Computed values

crystal & symmetry & case & method & remark & result \\
\hline
OH-terminated a-Al$_2$O$_3$ (rearranged) after substitution of Br for 1.8 OH per nm² & - & A = 1.11 nm² per surface cell & HSE06//r²SCAN+rVV10 & a rebuilt layer, which a real surface needn't reach; one patch of a glass that a learned potential made & E$_{HOMO}$ of the slab's top half (vs. vacuum level) -7.99 eV; LUMO level of the upper half of the slab relative to vacuum -2.05 eV \\
amorphous SiO2 with 4.1 OH per nm² & - & reaction O-H* + Ti(NMe2)4 → O-Ti(NMe2)3* + HNMe2 (Ti(NMe2)4 = tetrakis(dimethylamido)titanium) at a full inhibitor layer of bis(dimethylamino)dimethylsilane (bound by SiMe2(NMe2)2 + H* → SiC4H12N* + C2H7N; 2.1 per nm²), 1.45 nm² cell & rev-vdW-DF2//r²SCAN+rVV10 & not checked against measurements; an unconfirmed saddle; one patch of a glass that a learned potential made; the slab has a lower form & transition-state energy relative to the separated reactants 0.02 eV; activation energy E$_a$ referenced to the adsorbed state 0.65 eV; change in transition-state energy due to the inhibitor (inhibited − uninhibited, most favorable site on each) 1.22 eV \\
tetragonal P4mm BaTiO$_3$(001) slab between two TiC(001) contacts held at the same potential & - & 17 cation planes thick, ending in TiO2, rock-salt TiC strained to fit the film, abrupt single-domain model, at the interface that the polarization points toward & r²SCAN+rVV10 & not checked against measurements; the electrode is strained by up to 8.2% & vertical distance between the outermost film cations and the electrode's surface plane 2.16 Å; out-of-plane buckling of the electrode's atomic layer adjacent to the film 0.24 Å; total Bader charge in the interface-side half of the electrode slab 1.18 e/nm²; average Bader charge of the film's outermost O atoms -1.28 e; height of the film's outermost O atom relative to its last cation plane 0.01 Å \\
clean Si$_{0.5}$Ge$_{0.5}$(100)-p(2×2) with buckled dimers & - & C atom (bonded to H, N and C; one of 2 alike) of intact adsorbed pyridine, areal coverage of 0.82 per square nanometer & PBEsol ΔSCF on r²SCAN+rVV10 geometries & one random arrangement of the alloy; less sure, as electrons probably drifted into a level that the hole pulls down & C 1s core-level binding energy (CLBE, from the surface's pre-adsorption vacuum level, aligned to one measured peak) 290.77 eV \\
gas-phase reaction CH3CH2OH + Si(NH2)(OSiH3)3 → NH3 + Si(OSiH3)3(OCH2CH3) & - & second reactant: a molecular model of an amino group on oxide; surface modeled: silicon oxynitride & ωB97X-D3(BJ) & - & length of the newly formed H–N bond in the first product 1.01 Å; Mayer's bond order for the new hydrogen-nitrogen bond in the first-listed product 1.00; d(Si–O) of the new bond in the second product 1.63 Å; MBO(Si–O) for the new bond in the second product 1.22; net charge on the second product's reaction-site silicon from Hirshfeld population analysis 0.60 e \\
gas-phase dissociative electron attachment e⁻ + Mo(cod)(CO)3 → Mo(CO)3⁻ + cod & - & cod: 1,5-cyclooctadiene & ωB97M-V//ωB97X-D3(BJ) & not checked against measurements & 0 K thermochemical threshold energy 1.23 eV \\
amorphous WO$_3$ surface bearing 4.1 OH groups per square nanometer, a model of the native oxide on W metal & - & reaction butanal → C4H7O* + H* (as an enolate), surface cell area 1.46 nm², p = 10 Pa & transition-state theory on r²SCAN+rVV10 & this method missed its lab check on sticking probabilities; a lower path may exist; one patch of a glass that a learned potential made; the product can fall back, so it assumes a further step that takes 1 s; with estimated vibrations & log10 of net reaction events per site per second at 150 °C, disregarding competing reactions -12.9; log10 of net reaction events per site per second at 250 °C, disregarding competing reactions -13.3; log10 of net reaction events per site per second at 350 °C, disregarding competing reactions -13.5; log10 of net reaction events per site per second at 450 °C, disregarding competing reactions -13.6 \\
elementary step CH$_2$CHCH* + O* → CHCHCH* + OH* on Rh(211) & - & - & RPBE//rev-vdW-DF2 & - & transition-state energy relative to the separately adsorbed reactants 1.43 eV \\
ruthenium metal & No. 194 & ledge along [1-210] characteristic of vicinal planes tilted towards (10-10) from the (10-11) face, (40-43) vicinal slab, no reconstruction, step height 1 layer, terrace width 18.2 Å, short first interlayer spacing on the terrace, lowest-energy step-edge termination (PBEsol), minimum coordination number 8 at Ru & LDA on rescaled PBEsol geometries & such dipoles came out smaller than the few measured ones & electric dipole moment of one repeat length of step (positive for work function change ΔΦ < 0) 0.058 D \\
W (110), bare & - & reaction Hf(NMe2)4 → C8H23HfN4* + H* (by C-H scission; Hf(NMe2)4 = tetrakis(dimethylamido)hafnium) at a full inhibitor layer of methanethiol (bound by MeSH → CH3S* + ½ H2; 8.1 per nm²), surface cell area 1.48 nm², p = 10 Pa & transition-state theory on r²SCAN+rVV10 & not checked against measurements; with estimated vibrations & Arrhenius activation energy for reaction from the adsorbed state (250 °C) 3.20 eV; base-10 logarithm of the Arrhenius A factor for reaction from the adsorbed precursor state in s⁻¹ at 250 °C 8.5; log10 of the rate constant from the adsorbed state in s⁻¹ at 250 °C -22.3; lg of the reactive collision probability at the surface at 250 °C -34.9 \\
clean TiN(100) surface & - & full inhibitor layer of butylphosphonic acid (bound by BuPO3H2 → PC4H10O3* + ½ H2), 1.78 nm² supercell, coverage of 5.6 molecules/nm² & RPBE//r²SCAN+rVV10 & r2SCAN+rVV10 missed its lab check on layers' densities and losses; its electronic state is in doubt & layer-averaged reaction energy per molecule -1.03 eV; ΔE$_{rxn}$ for re-adsorbing the most weakly bound molecule 0.52 eV \\
4H-SiC & P63mc & interstitial W, 4H polytype, charge +1, spin 1/2, about C3v symmetry, nucleus: Si with 4 C at 1.86 to 1.89 Å, 4.93 Å from the atom with the most spin, mean of 3 alike & DD-PBE0 on HSE06 geometries & the isotropic part lacks core polarization & ²⁹Si isotropic hyperfine coupling constant -6.51 MHz; axial spin-dipolar term b of the ²⁹Si A-tensor (A∥ = a$_{iso}$ + 2b) -0.38 MHz \\
zinc-blende ZnSe & - & W$_{\mathrm{i}}$ defect & DD-RSH-CAM & a lower state may be missing; a further charge may be stable; this method missed its lab check & maximum stable charge state, q$_{max}$ 3 e; lowest stable charge state 0.00 e \\
CH$_3$C(CH$_2$)CH$_3$ on Al-terminated RuAl(100) & - & - & r²SCAN+rVV10//rev-vdW-DF2 & the same calculation in rev-vdW-DF2 missed its lab check & energy of adsorption (negative = exothermic) -0.66 eV; reaction energy of formation from gaseous CH$_4$ and gaseous H$_2$ 3.04 eV \\
molecular O$_2$ at an interstitial site in a-InGaZnO$_4$ with a reduced density of 5.53 g/cm³ & - & adjacent to a void, where the charge 0 state is a triplet O$_2$ molecule with no metal bound to either O & r2SCAN & a learned potential made the glass; not checked against measurements, and a related check on crystals missed; one site in one model & E$_c$ − ε(0/2-) -0.10 eV; E$_c$ − ε(0/1-) 0.03 eV; E$_c$ − ε(1-/2-) -0.22 eV \\
the reaction AlHI* → AlH* + I* on Al/Co-terminated CoAl(110) & - & - & optB88-vdW//rev-vdW-DF2 & this method puts whole depositions too far uphill & reaction energy at infinite separation of the adsorbed species -0.05 eV \\
wurtzite Al$_{0.67}$Sc$_{0.33}$N with substitutional Ti (8.33% of cations) and substitutional C (8.33% of anions) & - & zero stress, one Al$_{28}$Sc$_{16}$Ti$_4$C$_4$N$_{44}$ special quasirandom structure (SQS), single-domain & PBEsol & not checked against measurements & piezoelectric stress constant e33 3.17 C/m²; piezoelectric stress constant e31 -0.79 C/m²; piezoelectric stress constant e15 -0.18 C/m²; thin-film piezoelectric stress constant e31,f (clamped) -3.50 C/m² \\
gaseous Zn(SiMe3)2 & - & name: bis(trimethylsilyl)zinc & PBE0-D3(BJ)//ωB97X-D3(BJ) & not checked against measurements & vertical IP 7.23 eV; adiabatic ionization energy (AIE) 6.68 eV; AEA 0.13 eV; E(neutral) − E(anion) at the anion's equilibrium geometry 0.70 eV \\
L12 lanthanum tristannide & - & - & LAK & not checked against measurements; the lattice has imaginary phonons at 295 K in one or more functionals & total Fermi surface area, summed over both spins 32.5 Å⁻²; Fermi velocity averaged over the Fermi surface 10.5 ×10⁵ m/s; density of states at the Fermi level 0.604 states/(eV atom) \\
gaseous SnF4(NH3) & - & name: amminetetrafluorotin & binary-encounter-Bethe (BEB) theory on Hartree-Fock orbitals with an ωB97M-V threshold & not checked against measurements & peak total electron-impact ionisation cross-section 9.01 Å²; electron energy at the ionization cross section maximum 110 eV \\
SiO$_2$/Si(111) & - & Si dangling bond (backed by three Si, a centre of the Pb family) near the interface, d$_{int}$ = 0.9 Å (in Si, from interface #2) & HSE06 & one site in one model & net magnetic moment (spin only) in charge state -1 0.00 Bohr magnetons; nearest-neighbour distance of the Si atom (Si–Si), q = -1 2.364 Å; IAO charge of the Si atom, charge state -1 -0.28 e \\
isolated slab with 6 metal-atom layers built from bulk ferroelectric Pca21 Hf$_{0.5}$Zr$_{0.5}$O$_2$ in the (010) orientation & - & P$_s$ along c, interleaved Hf and Zr atomic layers, double-sided HF adsorption, 1 per side per 27 Å² cell & r²SCAN+rVV10 & not checked against measurements & tensile (+) or compressive (−) surface stress along the cell's 5.06 Å axis -2.92 N/m; diagonal component of the surface stress tensor perpendicular to the 5.06 Å lattice vector (tension taken as positive) 0.46 N/m; abs. shear surface stress (along the 5.06 Å cell axis) 0.19 N/m \\
amorphous oxide with a metal composition of In:Ga:Zn = 2:2:1 & - & O atom (bonded to 3 Ga and 1 Zn at 1.90 to 2.02 Å), quenched sample no. 3, free of defects & r²SCAN with semicore states & such values missed their lab check; a learned potential made the glass & C_Q(¹⁷O) 2.19 MHz \\
rutile TiO$_2$ supercell (16 formula units) with 1 Be and 2 Ta substituting for Ti atoms & - & most stable configuration found, fully relaxed cell, monoclinic Cm, parent rutile axes with a ≤ b, monodomain, constant strain, T = 0 K & PBEsol & the same calculation in r2SCAN+rVV10 missed its lab check; the rutile cell is partly reconstructed; the rutile cell can't hold a distortion that may lower it; the cell is polar, so this may be a frozen ferroelectric's response; undoped rutile TiO2 comes out much too soft & ε$_r$ along c between E = −1 and +1 MV/cm 210; c-axis induced polarization at E = 1 MV/cm 18.53 μC/cm2; energy-storage density W at E = 1 MV/cm (E ∥ c) 8.15 J/cm³ \\
nickel monoaluminide & No. 221 & relaxed [100] tensile loading at a fixed hydrostatic pressure of 4 GPa, with the pressurized crystal as the stress and strain reference & r2SCAN & not checked against measurements; approximate; only a few wavevectors were tested & ideal strength (true stress, limited by elastic instability) 32.4 GPa; tensile engineering strain at first instability 37.6 % \\
H at an interstitial site in amorphous Ga-Zn oxide (Ga:Zn = 1:2 at. ratio) & - & charge state -1, H bonded to Ga (1.63 Å) and Zn (1.80 Å), closest O 2.31 Å away from H & r2SCAN & a learned potential made the glass; this method's wavenumbers just missed their lab check & highest harmonic vibrational frequency of H 1655 1/cm; Bader charge of H -0.44 e \\
wurtzite aluminum nitride & No. 186 & As$_{\mathrm{Al}}$ defect, charge -1, spin 1/2, about Cs symmetry, nucleus: Al with 4 N at 1.87 to 1.88 Å, 3.2 Å from the atom with the most spin, mean of 2 alike & PBEsol on HSE06 geometries & this charge is never the stable one & quadrupole coupling constant C$_Q$(²⁷Al) 2.72 MHz; integrated spin magnetization in the atom's Voronoi volume 0.004 electrons \\
wz-AlN:Mg,Zr with 8.33% Mg and 8.33% Zr as percentages of all cation sites & - & zero stress, one Al$_{40}$Mg$_4$Zr$_4$N$_{48}$ special quasirandom structure (SQS) & r²SCAN+rVV10 & - & ε$_{11}$^S (static, ⊥ c) 8.60; ε$_{zz}$ (static, z ∥ c) at constant strain 11.14 \\
the product complex of the gas-phase reaction MoOF4 + Si(OH)3(Si(OH)3) → MoO(Si(OH)3)F3 + SiF(OH)3 & - & singlet; second reactant: a molecular model of an oxygen vacancy, which is an Si-Si bond; surface modeled: silica & r²SCAN-D4//ωB97X-D3(BJ) & not checked against measurements & enthalpy relative to the separated reactants at 298 K -135.1 kJ/mol \\
Mo (110), bare & - & reaction MoCl5 → MoCl4* + Cl* at a full inhibitor layer of methanethiol (bound by MeSH → CH3S* + ½ H2; 7.8 per nm²), slab cell with a surface area of 1.54 nm² & optB88-vdW//r²SCAN+rVV10 & not checked against measurements; an unconfirmed saddle; the adsorbed precursor is ionized, so this holds only at about one per cell & activation energy E$_a$ referenced to the adsorbed state 1.46 eV \\
V_O–H complex near the a-Al$_2$O$_3$/a-SiO$_2$ interface & - & distance from interface 1 into the amorphous Al$_2$O$_3$: 1.2 Å & TASK & one site in one model; shallow levels aren't counted; the passivant doesn't stay bonded at the defect; includes a wider rearrangement of the stack & most stable defect charge state with the Fermi energy at the amorphous Al$_2$O$_3$ valence-band edge 3 e; thermodynamically stable charge state for E$_F$ at the a-Al$_2$O$_3$ CBM -1 e \\
gas-phase dissociation InMe2(NiPr2) → InMe(NiPr2) + CH3 & - & - & r²SCAN-D4//ωB97X-D3(BJ) & not checked against measurements & D_0 2.41 eV \\